DFT results

crystal, space group, case, functional, defect formation enthalpy at mid-gap E_F under the growth conditions most favourable to the defect [eV], interstitial formation energy at mid-gap (elemental reference) [eV]
Ca2GeO4, "Pnma, #62", Mg in an interstitial position, "the study of a defect (r²SCAN, against HSE06's band edges)", 0.91, -1.66